DFT results

- Sr$_2$Au$_2$Bi (space group No. 65), (110) face, outermost layer Sr, subsurface Au: r2SCAN+rVV10 direction-averaged surface stress (tensile positive) 0.4 N/m